Crystal	Symmetry	Functional	Remark	Result
KAgN2S6	R3m, #160	r2SCAN+SOC	doubtful: the cell and its end members may not have kept one structure	formation energy referenced to the R3m phases of KNS3 and AgNS3 17.62 meV per atom
TaNb2S6H3	Cm	PBEsol+DMFT	-	max. long-lived d moment (PM state) 0.064 μB; largest instantaneous d-shell magnetic moment 1.643 μB